{"compound": "low-cristobalite SiO2(101) (single-silanol coverage: 4.9 nm⁻²)", "system": "band of the O-H stretch of OH bonded to Hf (the 3rd highest in wavenumber of 3 such; one mode per cell) at the reacting site before the step Hf-O-H* + SiMe3(NMe2) → Hf-O-SiMe3* + HNMe2 (earlier: HfCl4 binds at O-H and loses Cl as HCl, then H2O replaces the grafted group's Cl with OH, releasing HCl (three times)), simulation cell of 1.6 nm²", "method": "DFT (PBEsol)", "remark": "not checked against measurements; rough, from few k-points", "infrared intensity per cell, sum of the two in-plane polarizations [km/mol]": 44}
{"compound": "HCOOH* → HCOO* + H* step on the (10-15) facet of Ru precovered with 1.2 DMBD per nm²", "system": "1.69 nm² cell, dmbd: 2,3-dimethylbutadiene", "method": "rev-vdW-DF2", "remark": "this method missed its lab check on clean surfaces' barriers", "reverse activation barrier from the separately adsorbed products [eV]": 1.75}